DFT results

Mg diffusion along the Σ13 (320)[001] symmetric tilt grain boundary in fcc Cu was studied in DFT-PBEsol (remark: the same calculation in r2SCAN missed its lab check), where its substitutional Mg energy relative to the most stable Mg site there equals 0.00 eV, its relative energy of the substitutional Mg–vacancy pair on Cu sites, referenced to the most stable Mg state there equals 0.17 eV and its energy difference between the Mg interstitial or interstitialcy and the most stable state of Mg there equals 0.18 eV.
migration of Mg atoms through the bulk iridium lattice was studied in DFT (r2SCAN) (remark: this method missed its lab check), where its substitutional Mg energy relative to the most stable Mg site there equals 0.00 eV and its relative energy of the substitutional Mg–vacancy pair on Ir sites, referenced to the most stable Mg state there equals 1.59 eV.